DFT results

r2SCAN+D4 run on In3B2P3Sb2 [R3m], at 4 GPa finished: mean density of states in a window of roughly ±0.2 eV centred on E_F = 0.245 states/eV per atom
AM05 run on ZrTiGeSi3 [C2], +2% biaxial strain in the (001) plane finished: mean density of states in a window of roughly ±0.2 eV centred on E_F = 0.345 states/eV per atom
DFT (r2SCAN) run on Ti2MoIrSi4 [Pm], -3% biaxial strain in the (001) plane (remark: doubtful: the average over energy may be far from the value at the Fermi level itself, and can even change the other way) finished: mean density of states in a window of roughly ±0.2 eV centred on E_F = 0.421 states/eV per atom
DFT (PBEsol) run on Ag₂InTaO₅ [P4mm] finished: mean density of states in a window of roughly ±0.2 eV centred on E_F = 0.056 states/eV per atom
DFT (PBE) run on Ti₂CS₂ [I4/mmm], at 6 GPa (remark: doubtful) finished: mean density of states in a window of roughly ±0.2 eV centred on E_F = 0.287 states/eV per atom
revPBE run on Ag2HgTiO4 [P-3m1] finished: mean density of states in a window of roughly ±0.2 eV centred on E_F = 0.919 states/eV per atom
DFT (PBE) run on Li₂PtGa [F4̄3m] finished: mean density of states in a window of roughly ±0.2 eV centred on E_F = 0.334 states/eV per atom, Fermi velocity averaged over the Fermi surface = 8.721 10⁵ m/s
SCAN run on NbSF₂ [P4/mmm] finished: mean density of states in a window of roughly ±0.2 eV centred on E_F = 0.501 states/eV per atom, Fermi velocity averaged over the Fermi surface = 4.719 10⁵ m/s